Computed values

Task: estimate the r2SCANh result for Mn2PbAs2 [P-3m1].
Answer: band gap by r2SCANh 1.02 eV and excess of the least direct gap over the band gap by r2SCANh 0.55 eV

Task: estimate the r2SCANh result for Lu2FeN3 [Immm].
Answer: band gap by r2SCANh 1.56 eV and excess of the least direct gap over the band gap by r2SCANh 0.02 eV